Task: estimate the transition-state theory on r²SCAN+rVV10 (no better than guessing on published processes) result for the initial uptake of RuO4 after the inhibitor CF3COOH (100 Pa; a layer with a one-molecule gap in each cell wherever it stays) on bare TiN(100) versus amorphous SiO2 with 4.1 OH per nm² (precursor at 10 Pa) (remark: this method missed its lab check on sticking probabilities; first steps on ideal surfaces, not a film's selectivity; one patch of a glass that a learned potential made; the limits are for a further step that takes 1 s or no time; the slab has a lower form; this approach missed its lab check on selectivity; uptake on TiN(100) is rough).
Answer: lower limit of log10(uptake rate on TiN(100) / uptake rate on SiO₂) at 150 °C 11.3, lower limit of log10(uptake rate on TiN(100) / uptake rate on SiO₂) at 250 °C 10.0, upper estimate of the log10 relative uptake rate, TiN (100) versus SiO₂, at 150 °C 23.4 and upper estimate of the log10 relative uptake rate, TiN (100) versus SiO₂, at 250 °C 22.0